DFT results

Task: estimate the GGA-PBE result for CoNi5Cu2 in Pm (remark: doubtful: it includes the strain energy of another functional's geometry).
Answer: energy of mixing from Ni3Cu and Co3Cu in the R-3m structure 3.807 meV/atom

Task: estimate the PET-OMat-S (machine-learned potential) result for Co2NiCu in C2/m, monoclinic.
Answer: energy of mixing from Ni3Cu and Co3Cu in the R-3m structure 22.26 meV/atom